DFT results

compound & system & method & remark & result \\
\hline
amorphous InGaZnO4 & In atom (bonded to 4 O and 1 H; to 6 O without the defect; 1.91 Å from the defect) at an O vacancy holding one H (charge -1; as H on metal; the missing O was bonded to 1 In, 1 Ga and 1 Zn; nearest metals Ga at 1.4 Å, In at 1.7 Å, Zn at 2.2 Å, Zn at 3.3 Å and In at 3.5 Å) & r2SCAN & such values missed their lab check, which had only other elements; a learned potential made the glass; metals trap two of the electrons, and in HSE06 such forms are almost never as stable as charge +1 & ¹¹⁵In nuclear quadrupole coupling constant (C_Q) 120 MHz; electric field gradient asymmetry parameter 0.53 \\
amorphous In-Ga-Zn-O (In:Ga:Zn = 10:1:1) & In atom (bonded to 6 O; to 5 O without the defect; 2.89 Å from the defect) at interstitial H (charge +1; as a hydroxyl; nearest metals Ga at 2.4 Å, In at 2.6 Å, In at 2.9 Å, In at 3.1 Å and In at 3.3 Å) & HSE06 on r²SCAN geometries & such values missed their lab check, which had only other elements; a learned potential made the glass; includes a lasting rearrangement of the glass & ¹¹⁵In nuclear quadrupole coupling constant (C_Q) 83 MHz \\
amorphous In2O3 (a-In2O3) & In atom (bonded to 5 O; 3.79 Å from the defect) at interstitial H (charge -1; as H on metal; nearest metals In at 1.9 Å, In at 1.9 Å, In at 2.6 Å, In at 2.6 Å and In at 3.8 Å) & LAK on r²SCAN geometries & such values missed their lab check, which had only other elements; a learned potential made the glass; usually not the lowest form at this charge & ¹¹⁵In nuclear quadrupole coupling constant (C_Q) -354 MHz \\
amorphous In-Ga-O with In:Ga = 1:1 & In atom (bonded to 6 O; to 5 O without the defect; 2.61 Å from the defect) at an O vacancy (charge +2; the missing O was bonded to 2 In and 1 Ga; nearest metals In at 2.1 Å, Ga at 2.5 Å, In at 2.6 Å, In at 3.2 Å and In at 3.3 Å) & HSE06 on r²SCAN geometries & such values missed their lab check, which had only other elements; a learned potential made the glass; includes a lasting rearrangement of the glass & ¹¹⁵In nuclear quadrupole coupling constant (C_Q) 192 MHz \\